Barium on the aluminum site in ordered In<sub>0.25</sub>Al<sub>0.75</sub>As in No. 215 (atomically ordered alloy) was studied in r²SCAN, where its d<sub>min</sub>(Ba–As), q = 0 equals 2.96 angstrom, its barium displacement from the lattice site in the 0 charge state equals 0.80 angstrom, its d<sub>min</sub>(Ba–As), q = -1 equals 3.01 angstrom and its barium displacement from the lattice site in the -1 charge state equals 0.64 angstrom.